Calculated properties

When RhPtZn2 [Fm-3m] is calculated with r2SCAN, the mass density is 13.06 g/cm^3, the decomposition energy ΔEd (compound minus competing phases) is -20 meV atom⁻¹, the cohesive energy of the solid is 4.10 eV per atom and the density of states at the Fermi energy is 0.30 per eV per atom.

We ran r2SCAN on Cu3IrO5 [P2/m] and found that its maximum on-site magnetic moment is 0.57 μ_B, its saturation magnetisation μ_0M_s is 0.00 T, its absolute spin polarisation at the Fermi level is 0.00 % and its magnetic energy difference ΔE = E_other − EFM (lowest-energy other order) is -53 meV per magnetic atom.

We ran r2SCAN+U+rVV10 on TiCO3 [No. 1] and found that its ΔHf is -2.37 eV per atom.

When Ca2Cu5Co4AuGe4O24 [No. 16] is calculated with HSE06, the computed E_gap is 1.72 eV.

We ran r2SCAN+rVV10 on LaPtPO [P63/mmc] and found that its volume is 18.7 Å³/atom.

We ran r2SCAN on YCoNi4 [No. 216] and found that its maximum on-site magnetic moment is 1.91 μ_B, its saturation magnetisation μ_0M_s is 0.50 T, its absolute spin polarisation at the Fermi level is 73 % and its magnetic energy difference ΔE = E_other − EFM (lowest-energy other order) is 99 meV per magnetic atom.

We ran r2SCAN+DMFT at 600 K on MgVSiO4 [No. 74] (double counting: following, kelvin: 600) and found that its spectral weight on magnetic ions normalised to the total at the poorer edge of the DMFT energy gap, assigned 0 if there is no gap or a broad band sets it is 90 %.

When a ScNiCuGa(210) slab [No. 216] (spin polarisation off) is calculated with r2SCAN, the work function is 4.10 eV.